Within DFT (PBEsol), w-BN (No. 186) is found to have a B0 of 387 GPa. In experiments on it, the bulk modulus is 400 GPa (wurtzite, 300 K).
Within DFT (PBEsol), GaMgSe₂Te₂Tl (No. 5) is found to have a B0 of 29 GPa.
Li2RuIn (F-43m) was studied in HSE12, where its B0 equals 83 GPa.
Within DFT (PBEsol), AlAsGa₂P₄ (No. 38) is found to have a B0 of 49 GPa.
Within DFT (PBEsol), AgLaMgNa (No. 216) is found to have a B0 of 36 GPa.
ordered Ga₀.₂₅Al₀.₇₅As₀.₅Sb₀.₅ (No. 8) was studied in DFT (PBEsol), where its B0 equals 61 GPa.
AlCuZr (No. 194) was studied in MACE-MPA-0 (machine-learned potential), where its B0 equals 105 GPa.
ordered In₀.₂Ga₀.₈Sb₀.₆P₀.₄ (No. 44) was studied in DFT (PBEsol), where its B0 equals 59 GPa.
Within SOGGA11, SbScSe (No. 139) is found to have a B0 of 75 GPa.
BaF₆Pt (No. 166) was studied in optPBE-vdW, where its B0 equals 55 GPa.
HfGeN2O (I4mm) was studied in DFT (PBEsol), where its B0 equals 149 GPa.
In₆NP₅ (No. 21) was studied in PET-MAD-S 1.6 (machine-learned potential), where its B0 equals 73 GPa.
Within DFT (PBEsol), AsCaLi (No. 187) is found to have a B0 of 45 GPa.
Within HISS, Ti3BC3 (P4/mmm) is found to have a B0 of 254 GPa.
IrTi₃Zr₂ (No. 166) was studied in SevenNet-0 (machine-learned potential), where its B0 equals 144 GPa.
Within rVV10, O₁₈Se₅Te₃ (No. 146) is found to have a B0 of 42 GPa.
NbS (P-6m2) was studied in DFT (r2SCAN), where its B0 equals 189 GPa.
Within DFT (PBEsol), CuCNTe (P63mc) is found to have a B0 of 43 GPa.
Within DFT (PBEsol), CdCs₂Se₂ (No. 72) is found to have a B0 of 19 GPa.
Within PET-OMAD-S (machine-learned potential), As₂Mg₂Y (No. 164) is found to have a B0 of 66 GPa.
MgIn2SnO6 (P-3m1) was studied in PET-OMat-S+D3(BJ) (machine-learned potential), where its B0 equals 88 GPa.
Hf₂Se₈SnTi (No. 12) was studied in rVV10, where its B0 equals 36 GPa.
Within DFT (PBEsol), ScZn3AlO6 (R3m) is found to have a B0 of 169 GPa.
Within DFT (PBEsol), C₂SiZr (No. 186) is found to have a B0 of 166 GPa.
Mg₃N₃Nb (No. 63) was studied in PET-OMat-S (machine-learned potential), where its B0 equals 105 GPa.
Within MACE-MPA-0 (machine-learned potential), Ga₂LaPd₂Sc (No. 164) is found to have a B0 of 75 GPa.
GaOSc₃ (No. 221) was studied in PET-OMat-S (machine-learned potential), where its B0 equals 100 GPa.
Within DFT (PBEsol), LiSbSr (No. 129) is found to have a B0 of 36 GPa.
AlB₄P₄Sb (No. 82) was studied in DFT (r2SCAN), where its B0 equals 134 GPa.
Nb3MoC2N2 (Pmm2) was studied in DFT (PBEsol), where its B0 equals 300 GPa.
Within PET-MAD-S 1.6 (machine-learned potential), F₆LiNaTi (No. 149) is found to have a B0 of 56 GPa.
Within PET-OMAD-S (machine-learned potential), AsCa₂HgN (No. 123) is found to have a B0 of 68 GPa.